Simulation summary

ordered Al₀.₆Ga₀.₄As₀.₂Sb₀.₈ (space group Cm, no. 8); LAK; enthalpy of formation -0.30 eV atom⁻¹
TaVO5 (space group Pmn21); revPBE (remark: doubtful: it includes the strain energy of another functional's geometry); enthalpy of formation -2.46 eV atom⁻¹
BiSb₃S₃Te₃ (space group Cm, no. 8), ultrathin sheet, layer count 1; PET-OMat-S+D3(BJ) (machine-learned potential); enthalpy of formation -0.17 eV atom⁻¹
Ba₂CdAs₂ (barium cadmium arsenide) (space group Cmc2₁, no. 36); PET-OMat-S+D3(BJ) (machine-learned potential); enthalpy of formation -0.92 eV atom⁻¹